First-principles data

Within r²SCAN+rVV10, C12H12CrO6 [R3] is found to have a formation energy of -0.41 eV/atom.